| Crystal | System | Functional | Remark | Bond length Mo-H [Å] | Bond length Mo-O [Å] | Shortest bond length Mo-Mo [Å] | Longest bond length Mo-Mo [Å] | Bond length Mo-As (to the adsorbate) [Å] |
|---|---|---|---|---|---|---|---|---|
| Mo(110), with half a layer of O in threefold hollows (2×1) | surface Mo atom (bonded to H, O and 10 Mo, and to As of the adsorbate; 1.1 Å below the adsorbate-free surface's top heavy atom; one of 2 alike) beside reacted AsH3 (split into AsH (on Mo) and 2 × H (on Mo)), coverage 0.89 per nm² | r²SCAN+rVV10 | other products may be lower | 1.86 | 2.10 | 2.65 | 3.24 | 2.62 |